Calculated properties

V2Rh9Al (P4/mmm) by r²SCAN → calculated bandgap energy 0.00 eV
tetragonal Sr3Cu2Fe2O5Se2 (I4/mmm) by r²SCAN → Néel point 653 K, mean-field critical temperature 1400 K, Curie-Weiss temperature θCW -1500 K, spin wave (SW) bandwidth WSW 150 meV, maximum magnon propagation speed 53 km/s
BaTb2Mn2O7 (C2/m) by r²SCAN+U (remark: 4f levels left out) → total magnetization excluding 4f moments 8 μB per formula unit, magnetization excluding 4f moments 0.61 T, Fermi-level spin polarization in percent (4f moments excluded) 100
rhombohedral Ba4Pt2I (R-3m) by r²SCAN+rVV10 → volume 40.6 Å³ per atom
monoclinic Ag2MnF8 (C2/m) by r²SCAN+U → elastic stiffness constant C11 123 GPa, elastic stiffness constant C12 17.8 GPa, elastic stiffness constant C13 17.8 GPa, elastic stiffness constant C22 119 GPa, elastic stiffness constant C23 45.4 GPa, elastic stiffness constant C33 75.0 GPa
Cu2MnSiS4 (Pmn21) by r²SCAN → splitting between the top valence band and the next same-spin band 0.05 eV
monoclinic Li3TbEr2Se6 (C2/m) by r²SCAN (remark: 4f levels left out) → energy above the convex hull 0.0 meV atom⁻¹, crystal density 5.98 g/cc
tetragonal La2RuRh3As4 (P-4m2) by r²SCAN → mean Bader effective charge QB of La 1.58 e, mean Bader effective charge QB of Ru -0.27 e, mean Bader effective charge QB of Rh -0.54 e, mean Bader effective charge QB of As -0.32 e
rhombohedral Y2Ni15Zn2 (R-3m) by r²SCAN → μ0M 0.28 T, electron spin polarisation at εF -54 %
tetragonal Rh2CuGa (P4/mmm) by r²SCAN → shear modulus of elasticity 75.2 GPa, Young's modulus of elasticity 202 GPa, Poisson's ratio 0.34, crystal density 10.8 g/cc, bulk modulus 215 GPa, universal anisotropy factor AU 1.7
monoclinic Ho(IO3)3 (P2_1/c) by r²SCAN → effective hole mass along a direction tilted 14° from the c axis 3.9 m_0, hole effective mass along [010] 9.5 m_0, hole eff. mass (14° from bc-plane normal) 9.6 m_0
tetragonal La2Cu3AgSn4 (P-4m2) by r²SCAN → occupation n_5d per La atom 2.2, EF-referenced center of mass of the occupied La 5d partial DOS -2.23 eV, occupation n_4f per La atom 0.2, EF-referenced center of mass of the occupied La 4f partial DOS -1.51 eV, occupation n_3d per Cu atom 9.7, EF-referenced center of mass of the occupied Cu 3d partial DOS -3.26 eV
monoclinic C8H7NO2 (P2_1) by r²SCAN+rVV10 → electric field gradient Vzz at N -5.93 ×10²¹ V/m², electric field gradient asymmetry η at the nitrogen nucleus 0.38, unsigned quadrupole coupling constant (QCC) of N 2.93 MHz, highest-frequency N NQR line 2.48 MHz
K3VO2(SO4)2 (P21) by r²SCAN → compression modulus 24 GPa
triclinic Pd4PtAg5 (P-1) by r²SCAN → compression modulus 146 GPa
monoclinic Ti4Nb2In3 (C2/m) by r²SCAN → density of states at the Fermi energy 0.67 per eV per atom
rhombohedral Ca2Pd6SiB (R-3m) by r²SCAN → plasma frequency 3.76 eV, rms band velocity at the Fermi level 5.16 ×10⁵ m/s, figure of merit ρ0λ 19.6 ×10⁻¹⁶ Ω m², smallest intraband plasma frequency 3.17 eV, plasma frequency along the direction where it is highest 4.74 eV, figure of merit ρλ along the optimal transport axis 13.0 ×10⁻¹⁶ Ω m²
tetragonal SrTi2Ir2 (I4/mmm) by r²SCAN → wavelength of the dip in reflectivity 400 nm, reflectance R(λ_dip) 38 %
tetragonal Sc3Ni2Ga (P4/mmm) by r²SCAN → imaginary dielectric function ε2 (interband only) at 0.5 eV 44, imaginary dielectric function ε2 (interband only) at 0.75 eV 33, imaginary dielectric function ε2 (interband only) at 1 eV 18, imaginary dielectric function ε2 (interband only) at 1.25 eV 15, imaginary dielectric function ε2 (interband only) at 1.5 eV 11, imaginary dielectric function ε2 (interband only) at 2 eV 13
BaIr2In8 (C2/m) by r²SCAN → occupation n_5p per In atom 2.0, EF-referenced center of mass of the occupied In 5p partial DOS -3.31 eV
orthorhombic Na3NO4 (Pbca) by r²SCAN → splitting of the top two valence bands 0.00 eV
hexagonal Ti3Nb3GeSi2 (P-62m) by r²SCAN → formation enthalpy -0.68 eV/atom
CoIrPt2 (R3m) by r²SCAN → mean Bader effective charge QB of Co 0.51 e, mean Bader effective charge QB of Ir -0.19 e, mean Bader effective charge QB of Pt -0.16 e
tetragonal Y3BC3 (P4/mmm) by r²SCAN → volume 15.3 Å³ per atom